ZrTiGe [P-62m] / PBEsol+DMFT / computed energy band gap: 0.00 eV
Ga6Si5 [R-3c, rhombohedral] / PET-MAD-S 1.6 (machine-learned potential) / B_0: 77 GPa
ordered Cs0.2K0.6Rb0.2F [Cm, monoclinic] / PET-MAD-S 1.6+D3(BJ) (machine-learned potential) / volume per atom: 20.7 A^3/atom
Sn2NbTe2 [I4/mmm] / rVV10 (remark: without LO-TO splitting) / highest-frequency Γ mode without LO–TO splitting: 164 1/cm
NbRh2Al3 [P4/mmm, tetragonal], +2% biaxial strain in the (001) plane / LDA / volume per atom: 14.2 A^3/atom
ordered Sr0.25Ca0.75Te0.25S0.75 [Amm2, orthorhombic] / PBEsol / static ε_r: 14.0
W2Ti4C5Si [P3m1, trigonal] / PET-OMat-S (machine-learned potential) / min. optical phonon freq. at Γ (imag. as negative): 44.04 1/cm
beta-LiAl [Fd-3m] / r2SCAN / a: 6.343 Å / volumetric mass density: 1.766 g/cm3 / average nearest-neighbor distance: 2.746 Å / shortest Al nearest-neighbour distance: 2.746 Å / longest Al bond length in the first coordination shell: 2.746 Å [lab value: a = 6.36 Å (B32 (NaTl type)), density 1.725 g/cm³ (δ, cubic)]
ordered CuIn0.5Ga0.5SeTe [C2, monoclinic], +1.5% biaxial strain in the (001) plane / r²SCAN+rVV10 / computed minimum direct band gap: 0.268 eV
ordered Cs1.5Rb0.5AuAs [Pm, monoclinic], on the lattice of Cs3RbAu2Sb2 / r²SCAN+SOC / computed minimum direct band gap: 0.795 eV
Au3NbSe3Te [R3m, rhombohedral] / r2SCAN / E_f: -0.37 eV atom⁻¹
Sc4S [R-3m, rhombohedral] / HSE06 / D(E) averaged from about 0.2 eV below to about 0.2 eV above E_F: 0.968 states/eV per atom